- Sc4C3 (space group I-43d): PBEsol volume 13.0 Å³/atom
- NbAgIn intermetallic (space group No. 63): PET-OMat-S (machine-learned potential) volume 19.3 Å³/atom